1. the reaction H2O* → OH* + H* on Ru(10-15) precovered with 2.2 tmm per nm², 1.35 nm² cell, tmm: trimethylenemethane: optB88-vdW//rev-vdW-DF2 (remark: the same calculation in rev-vdW-DF2 missed its lab check on clean surfaces' barriers; the layer has a lower arrangement that the search missed; counts from the reactant's rearranged layer; the search may have missed a lower arrangement of the layer; any barrier to entering the layer is left out) apparent activation barrier, referenced to the gas-phase reactant 0.08 eV
2. MoSi₂(112) surface reaction SiCl₄* → SiCl₃* + Cl* (tetragonal structure, Si-terminated slab, 8.1 at./nm² of preadsorbed Cl), lateral cell area: 1.24 nm²: optB88-vdW//rev-vdW-DF2 (remark: the same calculation in rev-vdW-DF2 missed its lab check on clean surfaces' barriers; the layer has a lower arrangement that the search missed; the saddle has no imaginary mode on a rigid slab; the surface itself rearranges; the layer rearranges into a higher form than its reference, and a lower one may exist; may include a further rebuilding of the surface; the saddle is mainly another motion than the bond's breaking) apparent activation barrier, referenced to the gas-phase reactant 1.99 eV, transition-state destabilisation relative to the clean surface, both energies referenced to the gas (positive = less stable) 1.64 eV